DFT results

| crystal | space group | functional | result |
|---|---|---|---|
| B2 TaRu | - | rSCAN | average DOS within approximately ±0.2 eV of the Fermi level 1.457 states/eV per atom; average Fermi velocity 3.358 10⁵ m/s |
| Na₆AsPO₈ | P23, No. 195 | SevenNet-0 (machine-learned potential) | lowest zone-center optical phonon frequency (negative if imaginary) -43.06 cm-1 |